Formula  Symmetry  Case  Theory  Remark  Result
one Se atom on suspended h-BN monolayer with a four-atom hole around a removed N and its three neighbours, 6 rim dangling bonds each capped by one H  -  -  transition-state theory on r2SCAN+rVV10  not checked against measurements; the atom probably desorbs more easily than it passes; rough, by a factor of ten or more; no tunnelling  log10 k (k in s⁻¹) for crossing the sheet's penetration barrier at 25 °C, starting from the landing site -15.3; log₁₀ of the TST pre-exponential factor in s⁻¹ for through-sheet crossing from the landing site, 25 °C 12.1; log10 k (k in s⁻¹) for crossing the sheet's penetration barrier at 400 °C, starting from the landing site -0.1; log₁₀ of the TST pre-exponential factor in s⁻¹ for through-sheet crossing from the landing site, 400 °C 12.1
a rearranged form of hydroxylated tetragonal SrTiO3(001), SrO-ended, with OH that bridge two Sr and lattice OH, after replacing 0.8 OH per nm² by F  -  1.21 nm² cell  r2SCAN+rVV10  -  energy of the highest occupied electronic state in the slab's upper half, with the vacuum level at zero -5.24 eV; conduction band minimum of the slab's upper half relative to vacuum -2.66 eV
hexagonal gallium(III) nitride  -  H-Sn pair (H_i–Sn_Ga), charge +1, spin 1/2, about Cs symmetry, nucleus: H with 1 N at 1.03 Å, part of the defect, 3.57 Å from the atom with the most spin  DD-PBE0 on HSE06 geometries  this charge is never the stable one  isotropic ¹H HFCC a_iso 135 MHz; electron–nuclear dipolar coupling A_dip of ¹H (A∥ = A_iso + 2A_dip) 3.10 MHz; Voronoi spin population of the atom 0.053 electrons
NbN  P-6m2  Ge on Nb's site  r²SCAN  not checked against measurements  Ge impurity formation energy, referenced to bulk Ge and bulk Nb 4.96 eV